crystal & space group & system & functional & conduction band minimum below the vacuum level [eV] \\
\hline
Cs2LaAgI6 & - & (10-10) film, about 7 Å thick, with Br for the outermost I & SG4 & 2.08 \\
AgAsO$_{3}$(110) surface & C2/m & 16.3 Å film & r2SCAN & 5.31 \\